DFT results

According to optB88-vdW, KF [Fm-3m, #225] has a conduction-band effective mass of 0.54 m₀.

Experimentally, LiZnP (F-43m) has a band gap of 2.04 eV (half-Heusler). According to GW (G₀W₀@PBE), Nowotny–Juza LiZnP has a calculated electronic band gap of 1.83 eV.

According to PBE+D3(BJ), ordered W0.5Mo0.5SeTe [P2_1/m, #11] has an a of 6.093 angstrom, a unit-cell edge length b of 3.363 angstrom, a lattice parameter c of 13.46 angstrom, a ρ of 8.403 g/cm^3, an average nearest-neighbour interatomic distance of 2.622 angstrom and a cell angle beta (conventional cell) of 96.81 deg.

At the SevenNet-0 (machine-learned potential) level, CoIrTi2CuAl5 [Pm, #6] shows a G_Hill of 28.63 GPa, a VRH Young's modulus of 80.53 GPa, a ν_VRH of 0.407, a longitudinal wave speed c_L in a polycrystal of 5.351 km/s, a shear sound speed (polycrystalline) of 2.123 km/s and a Debye characteristic temperature from elastic data of 295.3 K.

In the lab, In2O3 (Ia-3) shows a band gap of 2.8 eV (indirect). According to HSE06@PBE, In2O3 [C2/m] has a calculated electronic band gap of 2.22 eV.

At the MACE-MPA-0 (machine-learned potential) level, TiTaSi2 [Pmm2] shows a cell volume per atom of 15.2 Å³ per atom.

According to PBE, CaPbHf2O6 [P4/mmm, #123] (remark: doubtful) has a hole eff. mass (directional harmonic avg.) of 1.840 m₀.

According to PBE, ordered W0.5Mo0.5Al5 [P312, #149] ((0001) in-plane biaxial strain of +1%) has a calculated electronic band gap of 0.00 eV.

At the PBE level, ZrNbO4 [P4/mmm, #123] (+2.4% strain along [001], no Poisson relaxation) shows an average nearest-neighbour interatomic distance of 2.198 angstrom, a minimum distance from O to its nearest neighbors of 2.193 angstrom and a maximum distance from O to its first-shell neighbors of 2.625 angstrom.

At the PBE level, TiW [Cmmm, #65] ((010) biaxial strain, ε_∥ = +1.6%, ε_⊥ = 0) shows a min. optical phonon freq. at Γ (imag. as negative) of 138.2 cm⁻¹.

According to MACE-MPA-0 (machine-learned potential), Nb2CSi [Pmmn] (remark: without LO-TO splitting) has a highest-frequency Γ mode without LO–TO splitting of 528 cm⁻¹.

At the PBE level, ordered Hf0.75Zr0.25O2 [Pmm2, #25] ((010) in-plane biaxial strain of +3%) (remark: doubtful) shows a hole eff. mass (directional harmonic avg.) of 1.279 m₀.

According to PET-OMat-S (machine-learned potential), PtPb2 [I4/mcm, #140] has a G_Hill of 12.73 GPa, a VRH Young's modulus of 35.82 GPa, an elastic stiffness coefficient c11 of 90.52 GPa, an elastic stiffness coefficient c12 of 59.16 GPa, an elastic stiffness coefficient c13 of 47.99 GPa and an elastic stiffness coefficient c33 of 87.18 GPa.

As measured, unstrained LiTaO3 (R3c) has a band gap of 4.7 eV. According to PBE, LiNbO3-type LiTaO3 ((0001) in-plane biaxial strain of -0.5%) has a calculated electronic band gap of 3.72 eV.

According to r2SCAN, CuZn [R-3m, #166] has a density of states N(E) averaged over approximately E_F ± 0.2 eV of 0.259 states/eV per atom.

According to HSE06@PBE, K3Cl2Br [I4/mmm, #139] (+3% strain along [110], no Poisson relaxation) has a calculated electronic band gap of 5.88 eV.

At the rev-vdW-DF2 level, CsGeClI2 [P4/mmm, #123] shows a hole eff. mass (directional harmonic avg.) of 0.051 m₀, a G_Hill of 12.98 GPa, a VRH Young's modulus of 32.69 GPa, an elastic stiffness coefficient c11 of 48.66 GPa and an elastic stiffness coefficient c12 of 5.76 GPa.

According to SCAN, ordered AlSe0.5S0.5 [P-6m2, #187] has a calculated electronic band gap of 1.58 eV.

According to rev-vdW-DF2, ordered Ge0.5Sn1.5ZnO3 [P4mm, #99] has a heat of formation of -1.28 eV/atom.

According to LDA, a sheet of GeSSe (remark: doubtful) has a work function φ of 6.02 eV.

According to PBE, ordered Ge0.75Si1.25C [Pm, #6] (at p = 10 GPa) has a maximum distance from Si to its first-shell neighbors of 2.525 angstrom and a (V − V_0)/V_0 of -7.289 %.

According to GFN1-xTB (tight binding), Al6PAs5 [P3m1, #156] (remark: without LO-TO splitting) has a highest-frequency Γ mode without LO–TO splitting of 420 cm⁻¹.

According to PET-OMat-S (machine-learned potential), CoNi3 [R-3m] (-1% uniaxial strain along [0001]) has an E_strain of 1.135 meV/atom and a longitudinal stress in uniaxial tension (+) or compression (−) of -3.413 GPa.

At the PBE level, TiWAl [P-6m2, #187] shows a N(E_F) of 0.462 states/eV per atom and a Fermi velocity averaged over the Fermi surface of 4.909 10⁵ m/s.

At the MACE-MPA-0+D3(BJ) (machine-learned potential) level, LuTaO4 [Immm, #71] shows a heat of formation of -3.45 eV/atom.

According to PBE, LiTaF3 [P6_3/mmc, #194] has a cell volume per atom of 18.1 Å³ per atom.

According to PBEsol, KLaRu2O6 [I-42m, #121] ((001) in-plane biaxial strain of +1.5%) has a density of states N(E) averaged over approximately E_F ± 0.2 eV of 0.773 states/eV per atom, a spin polarisation of the electronic states near the Fermi level of -14.74 % and a highest spin moment of any atom of 0.266 μB.

At the LAK level, Ti2P4S [P-6m2] (remark: doubtful: it includes the strain energy of another functional's geometry) shows a heat of formation of -0.11 eV/atom.

At the SevenNet-0 (machine-learned potential) level, GeScSbSe2Te2 [I-4m2, #119] ([001] axis strained uniaxially by -2.4%) shows an E_strain of 4.588 meV/atom and a longitudinal stress in uniaxial tension (+) or compression (−) of -2.210 GPa.

At the PBEsol level, ordered InSe0.125S0.5Te0.375 [Cmm2, #35] ([001] axis strained uniaxially by +1.5%) shows an E_strain of 0.576 meV/atom and a longitudinal stress in uniaxial tension (+) or compression (−) of 0.489 GPa.

At the PBEsol level, YLuSi2O7 [C2, #5] (at p = 3 GPa) shows a maximum distance from O to its first-shell neighbors of 1.636 angstrom and a (V − V_0)/V_0 of -2.011 %.

According to r2SCAN, Rh2Cu [I4/mcm, #140] ((100) in-plane biaxial strain of +1.5%) has a density of states N(E) averaged over approximately E_F ± 0.2 eV of 0.872 states/eV per atom, a spin polarisation of the electronic states near the Fermi level of -57.35 % and a highest spin moment of any atom of 1.148 μB.